Calculated properties

neutral complex [BaF(OH)(H₂O)₄] in water, roughly pentagonal pyramidal, singlet; ωB97M-V/SMD//B3LYP-D4 with no outer waters; intrinsic atomic orbital partial charge on barium: 1.88 e; q_IAO(F ligand): -0.97 e; IAO group charge averaged over the water ligands: -0.05 e; hydroxo ligand charge q(OH) from IAO population analysis: -0.72 e; IAO partial charge of the most positively charged hydrogen atom: 0.426 e
low-cristobalite SiO₂(101) (single-silanol coverage: 4.9 nm⁻²), band of the O-H stretch of weakly hydrogen-bonded OH bonded to Si (the 2nd highest in wavenumber of 3 such; 2 modes per cell) at the reacting site after the step O-H* + HfCp2Cl2 → O-Hf(C5H5)2Cl* + HCl, lateral cell size 1.6 nm²; rev-vdW-DF2 (remark: the product may have lower forms); ⟨d⟩ of the stretching bonds: 0.978 angstrom
wurtzite Zn0.67Mg0.33O with Sc on 4.17% of the cation sites and compensating vacancies on 2.08% of the cation sites, stress-free, one quasi-random Zn29Mg16Sc2O48 cell, lowest unconstrained path found for polarization reversal in 48 formula units; r²SCAN+rVV10; V/N_cation at the transition state: 22.77 Å^3; c/a ratio at the saddle point: 1.355; computed E_gap (at the transition state): 2.13 eV
short-circuited IrO₂(100)/Pca2_1-Hf₀.₅Zr₀.₅O₂(001)/IrO₂(100) heterostructure with each electrode terminated by its O plane, 8 cation planes thick, ordered alloy, rutile IrO2 strained to fit the film, abrupt single-domain model, polarization counted from cubic fluorite, with 1/2 O added for each outermost cation at its top interface, polarized toward the top interface; r²SCAN+rVV10 (remark: not checked against measurements; an electrode reconstructed); fraction of the bulk out-of-plane polarization retained at the center of the film: 111 %
amorphous In-Ga oxide (In:Ga = 3:1), O atom (bonded to 3 In and 1 Ga at 1.88 to 2.35 Å), defect-free, quenched sample 7; HSE06 on r²SCAN geometries (remark: such values missed their lab check; a learned potential made the glass); nuclear quadrupole coupling constant C_Q of ¹⁷O: 3.70 MHz
AlN(10-10), with one OH on each top Al and one H on each top N, reaction O-H* + WF6 → O-WF5* + HF (first ligand exchange), 0.93 nm² cell; r²SCAN+rVV10; new W-O bond length in the product: 1.81 angstrom
zircon-type ZrSiO₄, Moᵢ, lowest-energy structure on the migration pathway; PBEsol (remark: the supercell may bias an open shell's anisotropy; not checked against measurements); lowest principal value of the elastic dipole tensor for q = +2, EF = E_VBM (positive = expansive): 11.3 eV; middle of the three eigenvalues of the elastic dipole P, charge state q = +2, Fermi level pinned at the VBM, P > 0 for expansion: 11.9 eV; largest eigenvalue of the defect force-dipole tensor at charge +2, with the Fermi level at the valence band edge (positive when the defect expands the lattice): 23.5 eV
rock salt GaN with Sr on 4.17% of the cation sites and Zr on 4.17% of the cation sites, stress-free, one quasi-random Ga44Sr2Zr2N48 cell; PBEsol (remark: not checked against measurements); a lattice parameter: 4.293 angstrom
clean (111) surface of iridium, surface Ir atom (bonded to 9 Ir, and to 2 C of the adsorbate; 0.1 Å above the adsorbate-free surface's top heavy atom) beside intact adsorbed RuCp2, at a coverage of 0.98/nm²; r²SCAN on r²SCAN+rVV10 geometries (remark: partly dissociated, with a bond stretched by over 18%; at best metastable, as a reacted form is lower); initial-state Bader charge of Ir (no core hole): 0.05 e; net Bader charge of the core-ionized iridium atom, core-hole charge included: -0.11 e
adsorbed Al(N(CH₃)₂)2 on the aluminum-terminated (100) surface of NiAl; RPBE//rev-vdW-DF2 (remark: the same calculation in rev-vdW-DF2 missed its lab check); formation energy taking Al(s), CH₄(g), NH₃(g) and H₂(g) as the reference states: 3.01 eV
gas-phase reaction Ru(C2H5)Cp(CO)2 + Si(NH2)(OSiH3)3 → Ru(NHSi(OSiH3)3)Cp(CO)2 + C2H6, second reactant: a molecular model of an amino group on oxide; surface modeled: silicon oxynitride; ωB97M-V//ωB97X-D3(BJ) (remark: not checked against measurements); enthalpy of reaction at 298 K: -12.1 kJ mol⁻¹; ΔG of reaction at 100 °C and 1 bar: 10.6 kJ mol⁻¹; ΔG of reaction at 200 °C and 1 bar: 17.4 kJ mol⁻¹; ΔG of reaction at 300 °C and 1 bar: 24.3 kJ mol⁻¹; ΔG of reaction at 400 °C and 1 bar: 31.3 kJ mol⁻¹
baddeleyite-type HfO₂, Al_Hf-Cuᵢ pair, charge -1, spin 1/2, about C1 symmetry, nucleus: O with 1 Al at 1.89 Å, 1 Cu at 1.95 Å and 2 Hf at 2.12 to 2.16 Å, 1.95 Å from the atom with the most spin; r²SCAN on HSE06 geometries (remark: this charge is never the stable one; in a test radical the isotropic part was over 25% off the all-electron value); ¹⁷O isotropic hyperfine coupling constant: -28.3 MHz; uniaxial hyperfine constant b of the oxygen-17 nucleus (A∥ = a + 2b): -11.0 MHz
zinc-blende GaP in F-43m, Sb on Ga's site, charge -1, spin 1/2, about C3v symmetry, nucleus: P with 4 Ga at 2.34 to 2.36 Å, 5.51 Å from the atom with the most spin, mean of 3 alike; DD-PBE0 on HSE06 geometries (remark: the isotropic part lacks core polarization); isotropic component of the phosphorus-31 hyperfine tensor: 51.1 MHz; ³¹P dipolar HFC A_dip (A∥ = A_iso + 2A_dip): 2.72 MHz
layered hexagonal phase of GaN containing magnesium at 25% and germanium at 25% of the cation sites, constrained to stay flat, unstressed, disorder represented by a single Ga₂₄Mg₁₂Ge₁₂N₄₈ quasirandom cell; r²SCAN+rVV10; unit-cell volume per cation site: 22.15 Å^3; lattice parameter ratio c/a: 1.345
amorphous In-Zn-O with In:Zn = 1:5, O atom (bonded to 2 In and 2 Zn; 3.93 Å from the defect) at an O vacancy with one H 2.7 Å away (charge -1; as H on metal; the missing O was bonded to 4 Zn; the metals nearest to the vacant site are Zn at 1.6 Å, Zn at 1.7 Å, Zn at 1.7 Å, Zn at 2.8 Å and Zn at 3.1 Å); HSE06 on r²SCAN geometries (remark: such values missed their lab check; a learned potential made the glass; metals trap two of the electrons, and in HSE06 such forms are almost never as stable as charge +1); nuclear quadrupole coupling constant C_Q of ¹⁷O: 1.36 MHz
Si₂N₂O in Cmc2₁, No. 36, B_Si-P_Si pair, charge +1, spin 1/2, about C1 symmetry, nucleus: N with 3 Si at 1.70 to 1.75 Å, 2.74 Å from the atom with the most spin; HSE06 (remark: not fully relaxed); ¹⁴N principal hyperfine coupling constant (smallest in magnitude): 2.08 MHz; ¹⁴N principal hyperfine coupling constant (middle by magnitude): 2.20 MHz; largest-magnitude principal component of the nitrogen-14 hyperfine interaction: 9.39 MHz; part of the ¹⁴N hyperfine constant a_iso due to core-electron spin polarization: -2.25 MHz
the reaction Sc(Me-amd)Cp2* → Sc(CH3NC(CH3)NCH2)Cp2* + H* on Al/Sc-terminated Al3Sc(111) precovered with 2.5 CH3CH(CH2)CH3 per nm², 2.03 nm² cell, Me-amd: N,N'-dimethylacetamidinate; RPBE//rev-vdW-DF2; ΔΔE_TS (covered − clean, each vs. gas phase): 0.77 eV
Ta in Im3̄m, No. 229, osmium replacing tantalum at the pure screw (1/2)⟨111⟩ dislocation, b = 1/2⟨111⟩, ξ ∥ ⟨111⟩, defect repeated periodically every 8.5 Å along the line; r²SCAN on PBEsol geometries (remark: this method missed its lab check; only the best place tried, as it's hardly bound or is repelled); Eb to the dislocation, positive if attractive: -0.05 eV
α-quartz GeO₂, Hf_Ge-Hf_Ge pair, charge +1, spin 1/2, about C1 symmetry, nucleus: Hf with 4 O at 1.91 to 2.09 Å, part of the defect, 2.09 Å from the atom with the most spin; HSE06 (remark: a lower, rearranged state exists; the isotropic part lacks core polarization); isotropic component of the ¹⁷⁷Hf hyperfine tensor: -24.8 MHz; dipolar ¹⁷⁷Hf hyperfine coupling constant T (A∥ = a_iso + 2T): 3.96 MHz
As dangling bond (backed by one Al, one Ga and one In) with added Cl near the interface of Al₂O₃ on As-terminated In₀.₅Ga₀.₅As(001), d = 1.1 Å into In₀.₅Ga₀.₅As, interface 1: upper As-term. In₀.₅Ga₀.₅As(001)/Al₂O₃; HSE06 (remark: one site in one model; the passivant doesn't stay bonded at the defect; the defect moves or rebonds away from this site); net spin magnetic moment in charge state 0: 0.00 μB; d(Cl–Al), shortest bond of the Cl atom, q = 0: 2.298 angstrom; intrinsic atomic orbital charge, Cl atom, q = 0: -0.30 e
Mn on the Si site at the (011) twin boundary in MnP-type NiSi, solute coverage 1.51 atoms/nm²; r²SCAN + Landauer transport (remark: this method missed its lab check on pure metals' clean boundaries; the solute hardly binds there; the solute's site lies off the boundary plane; what a magnetic solute adds depends strongly on the functional; may not be converged); solute contribution to the specific grain boundary resistance: 0.42 fΩ m²; resistance–area product (RA): 2.26 fΩ m²; ⟨R⟩, average electron reflection probability: 55.9 %; specific Landauer conductance (per unit area): 0.2480 ×10¹⁵ S/m²
interstitial Rh in amorphous MgAl₂O₄, net charge 0, mean of per-cell minimum-energy sites; HSE06 on r²SCAN geometries (remark: not checked against measurements; a learned potential made the glass); dissolution energy with respect to a free Rh atom: -1.38 eV
reaction MoCp(CO)2* → Mo(CO)2* + (Cp)* on Mo(110) precovered with 11.4 O per nm², simulation cell of 1.75 nm² in the surface plane; harmonic transition-state theory on r²SCAN+rVV10//rev-vdW-DF2 (remark: the same calculation in rev-vdW-DF2 missed its lab check on clean surfaces' barriers; the layer rearranges into a higher form than its reference, and a lower one may exist; the layer has a lower arrangement that the search missed; the barrier may be far too high, as the path may not begin at the reactant's lowest pose; the surface itself rearranges; the saddle is mainly another motion than the bond's breaking); lg(k_rev/s⁻¹) at 300 °C, site-normalised, unit coverages: -0.9
interstitial H in amorphous In-Zn oxide (In:Zn = 1:3), 153-atom sample no. 4, Fermi level at the conduction band minimum, against ½H2; r2SCAN (remark: a learned potential made the glass; the activation energy is too high, to judge by measurements); E_form,min + E_mig (long-range), charge +1: -0.08 eV